When hexagonal TiMoC₂ [P6₃/mmc] is calculated with DFT (r2SCAN), the density is 6.91 g/cc, the cohesive energy is 7.01 eV atom⁻¹ and the density of states at the Fermi level is 0.081 per eV per atom.